r2SCAN (VASP) gives manganese replacing gallium at the intrinsic stacking fault on the (111) plane in GaAs (F$\bar{4}$3m) (q = -1, with respect to the same defect in the bulk on the polar fault's low-energy side) (remark: not checked against measurements; uncertain by about 0.005 eV from the potential step across the fault) an E$_{seg}$ (hexagonal stacking, 0.4 Å from the fault midplane toward the cation face) of -0.025 eV, a segregation energy E$_{seg}$ (negative if favourable) in locally hexagonal stacking, 2.9 Å from the fault centre on the anion-face side of -0.024 eV, a site energy ΔE in a cubic stacking environment, 3.7 Å from the centre of the planar defect towards the cation-terminated face of 0.001 eV and a site energy ΔE in a cubic stacking environment, 10.2 Å from the centre of the planar defect towards the cation-terminated face of 0.002 eV.